Pd₄Zn₃Si (I4/mmm) by r²SCAN → abs. cross section per particle volume (small sphere in water, 400–700 nm) 32 μm²/μm³, abs. cross section per particle volume (small sphere in water, 700–1350 nm) 2.9 μm²/μm³